Calculated properties

Calculations on a Li<sub>Zn</sub>-Al<sub>Zn</sub> pair in indium gallium zinc oxide in P2/m, no. 10 (Ga and Zn ordered in rows, charge +1, spin 1/2, about C1 symmetry, nucleus: Li with 4 O at 1.92 to 2.04 Å, part of the defect, 2.01 Å from the atom with the most spin) with r2SCAN on HSE06 geometries yield a contact hyperfine coupling to the lithium-7 nucleus of -2.87 MHz, a ⁷Li dipolar hyperfine coupling T (A∥ = a<sub>iso</sub> + 2T) of 2.20 MHz, a quadrupole coupling constant χ(⁷Li) of -0.12 MHz and a net unpaired spin inside the atomic Voronoi polyhedron of -0.005 electrons.
With harmonic transition-state theory on optB88-vdW//rev-vdW-DF2, we obtain for the reaction CH3CH(CH3)OH* → CH3CH(CH3)O* + H* on Rh(111) precovered with 1.9 (MeCp) per nm² (1.57 nm² cell) (remark: the same calculation in rev-vdW-DF2 missed its lab check on clean surfaces' barriers; may be too fast, as any rise to the separated fragments isn't counted) a log₁₀ of the forward rate constant k<sub>f</sub> (s⁻¹) at 200 °C of 7.6, a log₁₀ of the forward rate constant k<sub>f</sub> (s⁻¹) at 300 °C of 8.5 and a log₁₀ of the forward rate constant k<sub>f</sub> (s⁻¹) at 400 °C of 9.1.
Calculations on an isolated slab with 6 metal-atom layers built from bulk P42/nmc ZrO<sub>2</sub> in the (101) orientation (orientation referred to a 3.6 × 3.6 × 5.2 Å cell, 1×2 in-plane repeat, clean slab, 2 La replacing Zr and 1 O vacancy per 91 Å² lateral cell, dopants in the central slab layers) with r2SCAN+rVV10 (remark: not checked against measurements; the doped film is only metastable) yield a La doping energy ΔE with uptake of La<sub>2</sub>O<sub>3</sub> (hexagonal) and release of ZrO<sub>2</sub> (monoclinic) of 0.381 eV per La and a doping-induced change in vacuum-level offset (absolute value) of 0.11 eV.
With DFT-HSE06, we obtain for Se on S's site in free-standing monolayer SnS (puckered) (remark: the defect holds the carrier little better than the perfect sheet does; one charge is never the lowest in HSE06 (negative U); such values missed their lab check) a charge-state transition level (1+/0) referenced to the VBM of -0.09 eV, a charge-state transition level (1+/0) under the CBM of 2.33 eV and a (+1/0) charge transition level relative to the vacuum level of -5.30 eV.
With optB88-vdW//rev-vdW-DF2, we obtain for CH<sub>3</sub>CCHC(CH<sub>3</sub>)O* on Al-terminated Ni<sub>2</sub>Al<sub>3</sub>(10-11) (remark: the same calculation in rev-vdW-DF2 missed its lab check) an E<sub>f</sub> [CH<sub>4</sub>(g)/H<sub>2</sub>O(g)/H<sub>2</sub>(g) reference] of 2.89 eV.
With PBEsol ΔSCF on r2SCAN+rVV10 geometries, we obtain for a surface Zr atom (bonded to 6 O, and to F of the adsorbate; 0.9 Å below the adsorbate-free surface's top heavy atom; one of 3 alike) beside reacted SF4 (split into F3S (on O and Zr) and F (on Zr)) on pristine monoclinic ZrO<sub>2</sub>(-111) (coverage 0.75 × 10¹⁴ cm⁻²) (remark: its lab check passed, but had no case like this; other products may be lower; less sure for a transition metal in a compound) a Zr 3d5/2 binding energy shift relative to the substrate peak of 0.09 eV.
Calculations on a Ga atom (bonded to 4 O; 3.80 Å from the defect) at an O vacancy with one H 4.4 Å away (charge -1; as H on metal; the missing O was bonded to 3 In; the metals nearest to the vacant site are In at 1.5 Å, In at 2.2 Å, Ga at 2.5 Å, In at 2.7 Å and In at 3.5 Å) in amorphous mixed oxide of indium, gallium and zinc in the atomic proportions 3:1:2 with LAK on r2SCAN geometries (remark: such values missed their lab check; a learned potential made the glass; it may ionize in a larger cell; metals trap two of the electrons, and in HSE06 such forms are almost never as stable as charge +1; includes a lasting rearrangement of the glass; the sign means little, as η is near 1) yield a C_Q (e²qQ/h) of ⁷¹Ga of 17.9 MHz.
Calculations on an O atom (bonded to 4 In; to 3 In without the defect; 2.37 Å from the defect) at interstitial H (charge -1; as H on metal; nearest metals In at 1.8 Å, In at 2.0 Å, In at 2.9 Å, In at 3.1 Å and In at 3.1 Å) in amorphous In2O3 with DFT-r2SCAN (remark: such values missed their lab check; a learned potential made the glass; usually not the lowest form at this charge; includes a lasting rearrangement of the glass) yield a C_Q(¹⁷O) of 3.62 MHz and an EFG asymmetry parameter η of 0.53.
With ωB97M-V/SMD//B3LYP-D4, we obtain for F⁻ attack on a Ge(OH)<sub>3</sub>-OGe(OH)<sub>3</sub> cluster representing GeO<sub>2</sub> with Ge–O bond rupture in aqueous medium (explicit solvation by 6 further H2O, 1 mol dm⁻³ etchant, associative mechanism as an alternative to the lowest route found) (remark: this method missed its lab check) a Gibbs free energy of activation ΔG‡ at 25 °C for the greatest climb from the reactants or any previously reached minimum of 63.8 kJ mol⁻¹.
Calculations on a Cl atom (bonded to B; accepting an H bond from N; one of 2 alike) of intact adsorbed BCl3 on aminated monoclinic HfO2(001), with 3.8 bridging NH2 and 3.8 bridging OH per nm² (coverage 0.95 per nm²) with r2SCAN+rVV10 (remark: the surface is metastable, as it has a lower form) yield a Cl–B bond length of 1.85 Å, a d(H···A) of the H-bond accepted from N of 2.27 Å and a height above the topmost non-hydrogen atom of the adsorbate-free surface of 2.1 Å.
With DFT-PBEsol, we obtain for diffusion of the interstitial F along the Σ11 (113)[1-10] symmetric tilt grain boundary in fluorite CoSi2 (remark: not checked against measurements; some host atoms leave their sites in the lowest form; not relaxed in its magnetic state) an energy of the defect at the boundary minus that of the same defect in bulk CoSi<sub>2</sub> of -1.75 eV.
With rev-vdW-DF2, we obtain for an ordered monolayer of the alkyne C20H38 (R-C≡CH → RCC* + ½ H2, R = octadecyl) on bare RuAl(110) surface (areal density 3.99 nm⁻², 1-molecule supercell) (remark: this kind of calculation missed its lab check; r2SCAN+rVV10's magnetism here may be an artefact; such tilts were far too large) a chain tilt angle from the surface normal of 46 degrees.
Calculations on the band of the bend of OH bonded to Hf and Si (the lower in wavenumber of 2 such; one mode per cell) at the reacting site before the step Hf-O-H* + AlMe3 → Hf-O-AlMe2* + CH4 (earlier: HfCl4 binds at O-H and loses Cl as HCl, then H2O replaces the grafted group's Cl with OH, releasing HCl (three times)) on α-cristobalite SiO<sub>2</sub>(101) with a single-silanol density of 4.9 nm⁻² (simulation cell of 1.6 nm²) with rev-vdW-DF2 (remark: such values missed their lab check in r2SCAN+rVV10; less sure, as it couples to atoms that were held) yield a harmonic normal-mode frequency of 498 1/cm.
With LAK with a full core hole on r2SCAN geometries, we obtain for an O atom (neighbours Ga at 1.86 Å (which has 4 O), Ga at 1.94 Å (3 O), Zn at 1.94 Å (4 O); 3.08 Å from the defect) at an O vacancy (charge 0; the missing O was bonded to 1 Ga and 2 Zn; nearest metals Ga at 1.4 Å, Zn at 1.6 Å, Zn at 2.2 Å, Ga at 3.1 Å and Ga at 3.5 Å) in amorphous Ga-Zn oxide (Ga:Zn = 1:1) (1 eV broadening, energy scale calibrated to ZnO's measured peak) (remark: such values missed their lab check; a learned potential made the glass) a leading-edge position of the O K-edge XAS at σ<sub>abs</sub> = 0.25 Mb of 532.15 eV, an O K-edge XAS centroid (528–548 eV) of 538.51 eV, an O K-edge NEXAFS peak position (1st of 2) of 534.2 eV and an energy of the 2nd of 2 maxima in the oxygen K-edge X-ray absorption spectrum of 536.3 eV.
Calculations on a Va<sub>P</sub>-Be<sub>In</sub> pair in zinc-blende indium monophosphide in F-43m, no. 216 (charge 0, Cs symmetry, local vibrational mode: the 9th highest of 9, in a phonon gap) with DFT-r2SCAN (remark: its lab check passed, but had no case like this) yield a mode frequency (harmonic) of 229 1/cm.
With HSE06 on r2SCAN geometries, we obtain for an O atom (bonded to 3 Ga; 3.52 Å from the defect) at an O vacancy holding one H (charge +1; as H on metal; the missing O was bonded to 1 In and 3 Ga; nearest metals Ga at 1.9 Å, Ga at 1.9 Å, Ga at 2.2 Å, In at 2.3 Å and Ga at 3.4 Å) in amorphous In-Ga oxide (In:Ga = 1:2) (remark: such values missed their lab check; a learned potential made the glass; the sign means little, as η is near 1) a C_Q(¹⁷O) of -3.51 MHz.
With ωB97M-V//r2SCAN+rVV10, we obtain for GaEt3 adsorbed on bare β-Si3N4(0001) (coverage 0.67 per nm², reacted: split into GaC2H5 (on N) and 2 × C2H5 (on Si), 2 Ga-C bonds opened) (remark: not checked against measurements; the surface is metastable, as it has a lower form; other products may be lower) a reactive adsorption energy from the gas (negative if exothermic) of -5.94 eV.
Calculations on one Ne atom in amorphous LaAlO3 (at one cell's bottleneck, in a ring of 1 Al, 3 La and 4 O atoms, centred 1.68 Å from the nearest atom of the undisturbed glass, closest contact Ne to O 2.40 Å) with r2SCAN on r2SCAN+rVV10 geometries (remark: not checked against measurements; a learned potential made the glass; bonds of the glass change) yield a permeation energy barrier ΔE<sub>perm</sub> (top of the easiest pathway through the glass, with the free gas as zero) of 1.68 eV.
With r2SCAN+rVV10//rev-vdW-DF2, we obtain for the reaction SiH2I2* → SiHI2* + H* on Si-terminated PtSi(011) (axes b < a < c) precovered with 3.8 CH3 per nm² (1.58 nm² cell) (remark: the same calculation in rev-vdW-DF2 missed its lab check on clean surfaces' barriers) a reaction barrier measured from the adsorbed reactant of 0.20 eV and a reverse activation barrier from the separately adsorbed products of 1.85 eV.
With RPBE on rescaled r2SCAN geometries, we obtain for the Ti_Cu–F_Cu defect pair in copper in Fm-3m, no. 225 (108 atoms in the defect-free supercell) (remark: not checked against measurements; only an order of magnitude, with no vibrational entropy) an equilibrium log₁₀[c<sub>pair</sub>/(c<sub>1</sub> c<sub>2</sub>)] in dilute solution at 100 °C (c<sub>1</sub> and c<sub>2</sub> for unpaired atoms, all concentrations per host atom) of 10.7 and an equilibrium log₁₀[c<sub>pair</sub>/(c<sub>1</sub> c<sub>2</sub>)] in dilute solution at 400 °C (c<sub>1</sub> and c<sub>2</sub> for unpaired atoms, all concentrations per host atom) of 5.9.
With HSE06 on r2SCAN geometries, we obtain for an O atom (bonded to 1 In and 2 Ga; 3.91 Å from the defect) at an O vacancy (charge +2; the missing O was bonded to 2 In, 1 Ga and 1 Zn; nearest metals Ga at 2.0 Å, In at 2.1 Å, Zn at 2.2 Å, In at 2.2 Å and In at 3.4 Å) in amorphous mixed oxide of indium, gallium and zinc in the atomic proportions 3:2:1 (remark: such values missed their lab check; a learned potential made the glass) a C_Q(¹⁷O) of 4.40 MHz.
With DFT-HSE06, we obtain for interstitial Pt in GaAlSb2 in P-4m2 (an ordered alloy) (remark: this charge state isn't settled) a d<sub>min</sub>(Pt–Al), q = +2 of 2.54 Å and a d<sub>min</sub>(Pt–Al), q = 0 of 2.51 Å.
Calculations on GaAs:Ca (F-43m, N_Ca = 3.4×10²⁰ cm⁻³, 1.56% of Ga sites) (neutral dopants on a regular lattice, r2SCAN cell of the dopant-free crystal, SOC off) with LAK on r2SCAN geometries (remark: the same calculation in HSE06 missed its lab check) yield a calculated band gap change of the undoped host at the same hole concentration in a jellium background of 0.000 eV, an optical gap widening in a charged cell of the undoped host with as many holes and a uniform negative background of 0.281 eV, a conductivity effective mass of the undoped host with an equal hole concentration in jellium of 0.411 m₀ and an unscreened Drude plasma frequency of the pure host with equivalent jellium-compensated hole doping of 1.07 eV.
With rev-vdW-DF2, we obtain for the reaction CH2NH2* → CH2NH* + H* on Al-terminated NiAl(100) a r(N···H) of the scissile bond in the transition structure of 1.58 Å, a TS imaginary mode frequency with a frozen slab (absolute value) of 1166 1/cm, a transition-state net Bader charge of the adsorbate of -1.61 e and a zero-point energy contribution to the forward activation barrier of -0.24 eV.
With r2SCAN+rVV10, we obtain for an unsupported 10-cation-layer slab model of the rutile (P42/mnm) GeO<sub>2</sub> (101) surface (clean slab) (remark: not checked against measurements) a distance between cation planes 1 and 2, counting inward from the surface (average of top and bottom faces) of 2.399 Å, a distance between cation planes 2 and 3, counting inward from the surface (average of top and bottom faces) of 2.416 Å, a distance between cation planes 3 and 4, counting inward from the surface (average of top and bottom faces) of 2.405 Å, a distance between cation planes 4 and 5, counting inward from the surface (average of top and bottom faces) of 2.407 Å and a distance between cation planes 5 and 6, counting inward from the surface (average of top and bottom faces) of 2.407 Å.
With PBEsol on rescaled r2SCAN geometries, we obtain for a freestanding nanowire (growth direction [111], diameter 2 nm) of IrAl in Pm-3m, no. 221 (longitudinal transport at 300 K, one 122-atom Al<sub>61</sub>Ir<sub>61</sub> unit per period) (remark: not checked against measurements) a ballistic conductance of 9.43 G₀, a ballistic Landauer conductance per cross-sectional area G/A of 0.232 ×10¹⁵ S/m², an area-normalized ballistic conductance relative to bulk of 0.714 and a conductivity ratio σ/σ<sub>bulk</sub> assuming equal, constant relaxation times of 0.294.
With DFT-HSE06, we obtain for N_Si near the Si<sub>4</sub>O<sub>5</sub>N<sub>2</sub>/Si(001) interface (3.9 Å deep in Si, measured from interface 1) (remark: one site in one model; shallow levels aren't counted) a thermodynamically stable charge state with the Fermi level at the Si valence band maximum of 1 e and a stable charge q with the Fermi energy at the bottom of the Si conduction band of -1 e.
Calculations on an O atom (bonded to 3 In and 1 Zn; 2.92 Å from the defect) at an O vacancy with one H 3.9 Å away (charge -1; as H on metal; the missing O was bonded to 1 In, 2 Ga and 1 Zn; the metals nearest to the vacant site are Ga at 1.8 Å, In at 2.0 Å, In at 2.2 Å, Zn at 2.5 Å and In at 3.2 Å) in amorphous In-Ga-Zn oxide (In:Ga:Zn = 1:2:1) with LAK on r2SCAN geometries (remark: such values missed their lab check; a learned potential made the glass; the structure isn't a minimum in HSE06; metals trap two of the electrons, and in HSE06 such forms are almost never as stable as charge +1) yield a C_Q(¹⁷O) of -3.24 MHz.
Calculations on the band of the C-C stretch of CH bonded to two C, Pt and Ru (mixed with the bend of CH bonded to two C, Pt and Ru; the lower in wavenumber of 2 such; 2 modes per cell) at the reacting site after the step Pt(MeCp)Me3 → C9H15Pt* + H* (Pt(MeCp)Me3 dissociates at a C-H bond of the ring's methyl) on bare ruthenium (0001) substrate (simulation cell of 1.0 nm²) with r2SCAN+rVV10 (remark: the product may have lower forms) yield an average bond length for the stretching mode of 1.472 Å, an interatomic force constant along the bond axis, from the Cartesian Hessian of 21.0 eV/Å² and an assigned motion's contribution to the vibrational band of 42 %.
Calculations on the band of the Ir-F stretch of F bonded to Ir (one mode per cell) at the reacting site before the step F* + H* → HF (earlier: HF dissociates at a bond to H) on bare iridium (111) substrate (simulation cell of 1.0 nm²) with DFT-PBEsol (remark: such values missed their lab check in r2SCAN+rVV10) yield a harmonic normal-mode frequency of 540 1/cm.
Calculations on a Mg<sub>Al</sub>-C<sub>N</sub> pair in 2H-aluminium nitride (0 charge state, spin-1, near-Cs symmetry) with PBEsol on HSE06 geometries (remark: the ground state is unsure) yield a sum of Al atomic spin populations of 0.16 electrons, a sum of C atomic spin populations of 1.15 electrons, a sum of Mg atomic spin populations of 0.06 electrons and a sum of N atomic spin populations of 0.63 electrons.
With dielectric-dependent range-separated hybrid r2SCAN, we obtain for Cl adsorbed on free-standing single-layer 2H-WSe<sub>2</sub> (remark: a charge is only barely stable; such values missed their lab check) a charge-state transition level (1+/0) referenced to the VBM of 0.12 eV, a charge-state transition level (1+/0) under the CBM of 2.45 eV and a (+1/0) charge transition level relative to the vacuum level of -5.64 eV.